DFT results

gallium(III) phosphide (GaP), Mgᵢ defect, charge state +2, free-carrier scattering neglected, defect concentration 1 × 10²⁰ cm⁻³ | HSE06 (partly with r2SCAN force constants) + T-matrix and Boltzmann transport (remark: the same calculation in r2SCAN missed its lab check on dopants that give free carriers; the defect's scattering is probably a little low) | reduction in lattice thermal conductivity at room temperature: 45 % | increase in inverse thermal conductivity at room temperature: 7.1 m K/kW
an isolated pair of neutral F and Ar atoms, lowest electronic state found | scalar-relativistic r2SCAN | E(HOMO) at a distance of 0.8 Å: -2.75 eV | E(HOMO) at a distance of 0.9 Å: -2.60 eV | E(HOMO) at a distance of 1 Å: -2.50 eV | E(HOMO) at a distance of 1.1 Å: -2.47 eV | E(HOMO) at a distance of 1.2 Å: -2.60 eV | E(HOMO) at a distance of 1.3 Å: -3.14 eV
zircon-type hafnium orthosilicate, As_{O} defect, Δμi = 0 for all elements, relative to the elemental phases | rev-vdW-DF2 with HSE06 band edges (remark: not converged with the cell's size; not checked against measurements) | defect formation energy E^f for a mid-gap Fermi level: 10.00 eV | q minimizing the formation energy E_f(q) at EF = Eg/2 above the VBM: 0.00 e
gaseous W(CH3O)(OH)F4 | ωB97X-D3(BJ) | magnitude of the dipole moment: 4.68 D
the reaction Al(CH3)2Cl* → Al(CH3)2* + Cl* on Rh(211) | non-spin-polarized r2SCAN+rVV10//rev-vdW-DF2 in VASP (remark: the same calculation in rev-vdW-DF2 missed its lab check; these minima needn't be the lowest) | activation barrier of the forward step, referenced to the local minimum just before the saddle point: 0.060 eV | ETS − E(local minimum just after the TS): 0.153 eV
amorphous In-Ga-Zn oxide (In:Ga:Zn = 1:1:2), O atom (bonded to 3 In at 2.04 to 2.09 Å), defect-free, quenched sample 5 | DFT-r2SCAN (remark: such values missed their lab check; a learned potential made the glass) | nuclear quadrupole coupling constant C_Q of ¹⁷O: 6.11 MHz | ηQ: 0.40
polar orthorhombic (Pca21) Hf0.5Zr0.5O2 with Al on 12.5% of the cation sites, Ti on 6.25% of the cation sites and compensating vacancies on 3.12% of the O sites, stress-free, one quasi-random Hf13Zr13Al4Ti2O62 cell, uniform polarization reversal with the polar and spacer layers swapping roles | DFT (LDA) (remark: not checked against measurements; a more distorted form of the stress-free polar phase is lower) | energy barrier to polarisation reversal, ΔEb: 25.2 meV per formula unit | energy of the switched state referenced to the as-built state, dopants staying on the same sites: -3.9 meV per formula unit | half of the polarisation reversal 2P_s along the c-axis: 43.4 μC/cm²
amorphous Ga-Zn-O with Ga:Zn = 1:2, Zn atom (bonded to 4 O; 3.44 Å from the defect) at interstitial H (charge +1; as a hydroxyl; nearest metals Zn at 2.5 Å, Zn at 2.7 Å, Zn at 2.8 Å, Ga at 2.8 Å and Ga at 3.1 Å) | LAK on r2SCAN geometries (remark: such values missed their lab check; a learned potential made the glass; includes a lasting rearrangement of the glass) | C_Q(⁶⁷Zn): 34.1 MHz
HCl-mediated Si–N bond cleavage in the Si(OH)₃-NHSiH₃ cluster model of SiN_x in water, 1 M pre-complexed etchant, +3 explicit H2O, associative route | ωB97M-V/SMD//B3LYP-D4 (remark: this method missed its lab check; the change with temperature is unreliable; ωB97M-V's Si-N barriers are far below those from measured etch rates) | ΔG‡(80 °C, largest rise from reactants or any earlier minimum): 49.6 kJ mol⁻¹ | log10(k_Eyring/s⁻¹) per bond at 80 °C with 1 mol/L pre-associated etchant: 5.5
non-crystalline Si₃N₄ with 4.3 surface NH₂ and 4.3 surface NH per square nanometer, 3-hexyne adsorbed, slab cell with a surface area of 1.16 nm² | transition-state theory on optB88-vdW//r2SCAN+rVV10 (remark: not checked against measurements; one patch of a glass that a learned potential made; the slab has a lower form) | Arrhenius parameter Ea of molecular desorption at 250 °C: 0.79 eV | log10[k_des,mol (s⁻¹)] at 150 °C: 7.5 | log10[k_des,mol (s⁻¹)] at 250 °C: 9.3 | log10[k_des,mol (s⁻¹)] at 350 °C: 10.5 | log10[k_des,mol (s⁻¹)] at 450 °C: 11.4
FeF(CO)₂(g) dissociating to FeF(CO)(g) and CO(g) | PBE0-D3(BJ)//ωB97X-D3(BJ) (remark: not checked against measurements; a ground state's spin is unsure) | 0 K bond dissociation energy: 0.87 eV
melt-quenched amorphous InGaZnO₄ (quench rate 3 K/ps), O atom (bonded to 1 In and 2 Ga; 2.95 Å from the defect) at an O vacancy (charge +2; the missing O was bonded to 2 In, 1 Ga and 1 Zn; nearest metals In at 2.4 Å, In at 2.5 Å, Zn at 2.5 Å, Ga at 2.9 Å and Ga at 3.4 Å) | HSE06 on r2SCAN geometries (remark: such values missed their lab check; a learned potential made the glass) | nuclear quadrupole coupling constant C_Q of ¹⁷O: 4.97 MHz